compound	symmetry	case	measured	functional	remark	result
C<sub>10</sub>H<sub>12</sub>N<sub>4</sub>O<sub>5</sub>Te	P1	-	-	LDA	doubtful: it includes the strain energy of another functional's geometry	formation energy -0.50 eV per atom
Pt	Fm-3m	-	shear modulus 62 GPa, Young's modulus 168 GPa (fcc), C11 347 GPa (fcc), C12 251 GPa (cubic, single crystal, 298 K)	AM05	-	density of states within about 0.2 eV of the Fermi level 1.761 states/eV per atom; mean Fermi velocity 4.366 10⁵ m/s; shear modulus (Hill average) 74.69 GPa; Young's modulus (Hill average) 206.5 GPa; elastic constant C11 367.4 GPa; elastic constant C12 255.9 GPa
SrLaZn<sub>2</sub>Si<sub>2</sub>	Pmma	-	-	WC	-	calculated band gap 0.00 eV
Hf<sub>3</sub>Ti<sub>2</sub>Se<sub>9</sub>Te	P3m1	external pressure of 1.5 GPa	-	r²SCAN+rVV10	-	volume 23.6 Å³ per atom
VTa<sub>2</sub>Se<sub>4</sub>	C2/m	-	-	PBEsol	-	mean distance from the V site to its 6 nearest neighbours 2.560 Å
Pb3MgS4	P4/mmm	-	-	optB88-vdW	doubtful: it includes the strain energy of another functional's geometry	formation energy -0.89 eV per atom
PbCdSe2	P63mc	-3% uniaxial strain along [11-20]	-	HSE06	-	calculated band gap 1.47 eV
ordered In<sub>0.75</sub>Ga<sub>0.25</sub>P	R-3m	external pressure of 3 GPa	-	PBEsol	-	volume 18.7 Å³ per atom